Computed values

cyclo[CH(SiI)CHCHCHCH]* → cyclo[CH(Si)CHCHCHCH]* + I* on Si-terminated tetragonal MoSi2(112) by rev-vdW-DF2 (remark: close to its periodic image, so may depend on the cell's size; the saddle is mainly another motion than the bond's breaking) → d_TS(I-Si), breaking bond 3.56 Å, magnitude of the imaginary frequency at the transition state in the rigid-slab approximation 89 1/cm, net adsorbate charge at the transition state from Bader analysis -0.84 e, ZPE correction to E_a,fwd -0.04 eV